According to DFT (r2SCAN), Rb2Ba2UO6 (C2/m, no. 12) has an n-type DOS effective mass of 29 m_0, an effective conduction band density of states (300 K) of 4e+21 per cm³, an energy separation to the next conduction band of 0.69 eV, a mh of 3.4 m_0, a hole DOS effective mass of 4.1 m_0 and a valence band effective density of states Nv at 300 K of 2.1e+20 per cm³.
At the DFT (r2SCAN) level, Y2ScAg6 (C2/m, no. 12) shows an Y 4d contribution to N(EF) in states per eV per Y atom of 0.98, a Sc 3d contribution to N(EF) in states per eV per Sc atom of 0.78 and an Ag 4d contribution to N(EF) in states per eV per Ag atom of 0.039.